DFT results

According to RPBE, a neutral Al interstitial in Al3AsSb2 (space group P-4m2) (24-atom cell, from the pure elements) (remark: doubtful: it includes the strain energy of another functional's geometry) has a ΔEf of 2.32 eV.